Calculated properties

According to r2SCAN, Al7AsSb6 (R3m) has a volume of 28.5 Å³ per atom.

According to r2SCAN, Zn₃S₂Se (R3m) ((0001)-plane biaxial strain: +4.5%, cell clamped out of plane) has an energy relative to the unstrained cell of 40.45 meV/atom and a mean in-plane stress, positive in tension of 6.437 GPa.

According to HSE06, Zn₂CaP₂ (P3̄m1) has a calculated smallest direct gap of 1.888 eV.

According to GAM, AuPdSrSi₂ (F222) has a volume of 19.0 Å³ per atom.

At the r2SCAN level, GaInSb₂ (R3m) shows a volume of 32.0 Å³ per atom.

According to mTASK, BiMg₂AsO₆ (Cmcm) has a calculated band gap of 5.32 eV.

According to r2SCAN, Al₂InFe₃ (P4/mmm) (remark: doubtful) has a lowest optical phonon at the zone centre (negative if imaginary) of 92.91 cm⁻¹.

At the PBEsol level, Cr3Si-type V₃Ge (uniaxially strained by -1% along [001]) shows a density of states within about 0.2 eV of the Fermi level of 1.507 states/eV per atom, an energy relative to the unstrained cell of -0.268 meV/atom and a uniaxial stress, positive in tension of -1.001 GPa.

According to rVV10, ZrHfS₃Te (Cm) (biaxial ε_∥ = +1.5%, (100) plane) has a volume of 26.1 Å³ per atom.

According to rMS-RPBEl, YAgSSe (R-3m) has an energy of formation of -1.23 eV per atom.

According to PBEsol, IrLi₃O₄ (Cmmm) (remark: not the ground state) has a lowest optical phonon at the zone centre (negative if imaginary) of 43.20 cm⁻¹.

At the SCAN level, AlYLaCd (F4̄3m) (remark: doubtful: it includes the strain energy of another functional's geometry) shows an energy of formation of -0.42 eV per atom.

At the r²SCAN0 level, MgCd₄Se₂Te₃ (Imm2) shows a volume of 31.9 Å³ per atom.

According to PBEsol, Tl₂FBr (R3̄m) (remark: without LO-TO splitting) has a top optical phonon of 147 cm⁻¹.

At the HSE06 level, AlIn₂AgF₆ (Fm3̄m) shows a volume of 15.8 Å³ per atom.

According to HSE06, Sn₃Cd₅Se₈ (R3̄m) (biaxial ε_∥ = -3%, (0001) plane) has a calculated band gap of 0.00 eV.